## amorphous InGaZnO4, O atom (bonded to 1 In, 1 Ga and 1 Zn; to 1 In and 2 Ga without the defect; 2.22 Å from the defect) at an O vacancy (charge +2; the missing O was bonded to 3 In and 1 Zn; nearest metals Zn at 1.7 Å, In at 2.2 Å, In at 2.3 Å, Ga at 3.1 Å and Ga at 3.3 Å)
DFT (r2SCAN) results
remark: not checked against measurements; a learned potential made the glass; includes a lasting rearrangement of the glass; without the cell's charged background, about 0.2 eV higher per unit of positive charge; with the core hole its sign may differ
initial-state oxygen 1s core-electron binding energy minus its mean value in the film without defects: -0.03 eV
O 1s binding energy shift in the initial-state approximation, relative to the same atom without the defect: -0.07 eV